Task: estimate the PBEsol result for polar Pca2₁ HfO2 with cation-site fractions of 3.12% Sc and 3.12% Nb (stress-free, single Hf30ScNbO64 special quasirandom structure, collective polarization reversal through the Pbcm intermediate with oxygen crossing the cation planes) (remark: not checked against measurements).
Answer: switching barrier E_b 166.4 meV per formula unit, end-point energy difference of the switching path (final minus initial) at fixed dopant arrangement 0.0 meV per formula unit and half of the polarisation reversal 2P_s along the c-axis 67.8 μC/cm2

Q: What does PBEsol give for non-polar orthorhombic (Pbcn) HfO2 with Se on 6.25% of the anion sites (Hf32O60Se4 supercell, cell shape and volume relaxed to zero stress) (remark: not checked against measurements)?
A: The relative energy with respect to the ferroelectric Pca2_1 phase is -2.2 meV per formula unit.

Q: What does LAK + Landauer transport give for the asymmetric 44.4° grain boundary (1 -11 5)/(-1 -1 1) (Σ21) in CsCl-type RhAl (remark: the same calculation in r2SCAN missed its lab check on pure metals' clean boundaries; may not be converged)?
A: The resistance-area product is 3.82 fΩ m², the average electron reflection coefficient, incident from the (1 -11 5) grain is 62.3 %, the average electron reflection coefficient, incident from the (-1 -1 1) grain is 60.3 % and the Landauer–Büttiker conductance per unit area is 0.1605 ×10¹⁵ S/m².

Q: What does LAK on r2SCAN geometries give for an O atom (bonded to 2 In and 1 Ga; 3.21 Å from the defect) at an O vacancy holding one H (charge +1; as H on metal; the missing O was bonded to 1 In, 2 Ga and 1 Zn; nearest metals Ga at 1.8 Å, In at 2.0 Å, Ga at 2.5 Å, Zn at 2.6 Å and Ga at 3.7 Å) in amorphous phase of In-Ga-Zn-O with 1:2:1 cation stoichiometry (remark: such values missed their lab check; a learned potential made the glass)?
A: The ¹⁷O quadrupole coupling C_Q (eQV_zz/h) is 4.00 MHz.

Q: What does RPBE//rev-vdW-DF2 give for adsorbed NH2NH on Ru(10-11) (remark: the same calculation in rev-vdW-DF2 missed its lab check)?
A: The E_f (vs. NH3(g), H2(g)) is 0.87 eV.

Q: What does r²SCAN give for a suspended (111)-oriented film, 0.73 nm in thickness, of molybdenum (#229) (8 atomic layers thick, top surface covered by an ordered chlorine overlayer at 5.8 atoms nm⁻², T = 300 K, current ∥ [10-1]) (remark: not checked against measurements)?
A: The width-normalised Sharvin conductance G_Sh/W is 5.51 G₀/nm, the area-normalized ballistic conductance is 0.586 ×10¹⁵ S/m², the ballistic conductance per unit area relative to bulk is 0.509, the CRTA conductivity divided by the bulk value at identical τ is 0.145 and the ballistic conductance relative to the clean film along the same crystal direction is 0.763.

Task: estimate the LAK on r2SCAN geometries result for an O atom (bonded to 1 In, 2 Ga and 1 Zn; 2.40 Å from the defect) at an O vacancy (charge +2; the missing O was bonded to 1 Ga and 2 Zn; nearest metals Ga at 2.0 Å, Ga at 3.0 Å, Zn at 3.0 Å, Zn at 3.0 Å and Ga at 3.1 Å) in amorphous InGaZnO4 (cooled at 270 K/ps) (remark: such values missed their lab check; a learned potential made the glass; includes a lasting rearrangement of the glass).
Answer: ¹⁷O quadrupole coupling C_Q (eQV_zz/h) -3.82 MHz

Q: What does harmonic transition-state theory on RPBE//rev-vdW-DF2 give for W(OH)Cl4* + H* → WCl4* + H2O* on W(110) (remark: only an estimate, as no saddle converged)?
A: The log10(k_f/s⁻¹) at 200 °C, per site at unit coverages is -0.4, the log10(k_f/s⁻¹) at 300 °C, per site at unit coverages is 2.2, the log10(k_f/s⁻¹) at 400 °C, per site at unit coverages is 4.1 and the common logarithm of the rate constant of the back reaction in s⁻¹ per site, at 300 °C and unit coverages is 8.1.

Q: What does HSE06 give for Fe_Mo–V_S complex in free-standing monolayer 2H-MoS2 (remark: may be a broken-symmetry spin state; such sites, shapes and spins missed their lab check)?
A: The total magnetic moment (spin only) in charge state +1 is 1 μ_B.

Task: estimate the PBEsol ΔSCF on r2SCAN+rVV10 geometries result for a surface Si atom (bonded to 4 Ni, and to N of the adsorbate; 0.1 Å above the adsorbate-free surface's top heavy atom) beside adsorbed atomic N on bare NiSi(010), in the setting Pnma, whose b is the shortest axis (coverage 0.89 per nm²) (remark: its lab check passed, but had no case like this; the thin slab distorts; the surface is metastable, as it has a lower form).
Answer: binding energy E_b of the silicon 2p3/2 level with respect to the Fermi energy after calibration to one experimental line 99.84 eV and Si 2p3/2 BE shift from the substrate signal 0.07 eV

Task: estimate the LAK on r2SCAN geometries result for a Ga atom (bonded to 5 O at 1.88 to 2.07 Å) in amorphous In-Ga-Zn oxide (In:Ga:Zn = 2:1:3) (defect-free, quenched sample 2) (remark: such values missed their lab check; a learned potential made the glass).
Answer: gallium-71 quadrupolar coupling C_Q 7.3 MHz

Task: estimate the ωB97M-V//ωB97X-D3(BJ) result for the gas-phase dissociative ionization e⁻ + InMePh → InMe + Ph⁺ + 2 e⁻ (remark: not checked against measurements).
Answer: 0 K thermochemical limit for the reaction 9.63 eV